According to ωB97X-D3(BJ), the gas-phase oxidative addition NbCp(CO)3 + Si2H6 → Nb(SiH3)2Cp(CO)3 has a Hirshfeld charge on the Nb in the first reactant of 0.40 e, a Si-Si distance (reacting bond in the second reactant) of 2.33 Å, a Si-Si Mayer bond order (reacting bond in the second reactant) of 0.95 and a Hirshfeld charge on the Si at the reaction site in the second reactant of 0.2 e.
According to HSE06, Nᵢ in beta-Ga₂O₃ in C2/m, monoclinic (charge +1, spin 1, about Cs symmetry, nucleus: O with 1 N at 1.22 Å and 1 Ga at 2.01 Å, 1.22 Å from the atom with the most spin) has a net p spin on the atom (in its PAW sphere) of 0.524 electrons.